{"formula": "P6₃/mmc V₂AlC(0001)/P4₂/mnm MoO₂(101) interface", "xc": "r2SCAN+rVV10", "separation work [J m⁻²]": 4.63, "shortest interatomic distance across the interface [Å]": 2.07}
{"formula": "P63/mmc Mg(0001) on R-3 La4Ti3O12(0001)", "xc": "r2SCAN+rVV10", "remark": "this method failed a lab check: work of separation", "separation work [J m⁻²]": 0.845}
{"formula": "P6₃/mmc MoSe₂(0001)/P4/nmm LaOBr(001) interface", "xc": "r2SCAN+rVV10", "separation work [J m⁻²]": 0.245, "shortest interatomic distance across the interface [Å]": 3.69, "interfacial dipole energy [eV]": 0.00784}
{"formula": "P-3m1 SrMg₂As₂(0001)/R-3m YOF(0001) interface", "xc": "r2SCAN+rVV10", "separation work [J m⁻²]": 0.453, "shortest interatomic distance across the interface [Å]": 2.10, "interfacial dipole energy [eV]": 1.11}
{"formula": "P6₃/mmc Tm(0001)/Pm-3m CoAl(110) interface, lattice match 2", "xc": "r2SCAN+rVV10", "separation work [J m⁻²]": 3.51, "shortest interatomic distance across the interface [Å]": 2.57, "work function difference (Tm minus CoAl) [eV]": -1.64}
{"formula": "P4₁2₁2 SiO₂(101)/P-3m1 Ba₅Nb₄O₁₅(0001) interface", "xc": "r2SCAN+rVV10", "separation work [J m⁻²]": 0.390, "shortest interatomic distance across the interface [Å]": 2.51, "interfacial dipole energy [eV]": 2.00}
{"formula": "Ama2 Sr₂SnS₄(100)/Fm-3m PbS(110) interface", "xc": "r2SCAN+rVV10", "separation work [J m⁻²]": 0.633, "shortest interatomic distance across the interface [Å]": 2.87, "interfacial dipole energy [eV]": -0.949}
{"formula": "Fm-3m Rh₂P(111)/C2/c GdNbO₄(110) interface, lattice match 3", "xc": "r2SCAN+rVV10", "remark": "this method failed a lab check: work of separation", "separation work [J m⁻²]": 1.07}